Calculations on GaAlNP [P3m1] with r2SCAN+rVV10 yield a VRH shear modulus G of 57.42 GPa, an isotropic Young's modulus in the Voigt–Reuss–Hill (VRH) scheme of 148.0 GPa, an elastic stiffness constant C11 of 179.6 GPa, an elastic stiffness constant C12 of 85.01 GPa, an elastic stiffness constant C13 of 63.59 GPa and an elastic stiffness constant C33 of 280.3 GPa.
Calculations on AuBi8Sb [C222] with PBE yield a calculated bandgap energy of 0.00 eV.
Calculations on Ba2SrIrO6 [Fm-3m] with PBEsol (remark: not the ground state) yield a spin polarization near the Fermi level of 28.42 %.
Calculations on Fe2Pd [I4/mmm] (on the lattice of Fe2Ni) with PBEsol yield a mean density of states in a window of roughly ±0.2 eV centred on EF of 1.246 states/eV per atom and a ⟨vF⟩ of 3.230 10⁵ m/s.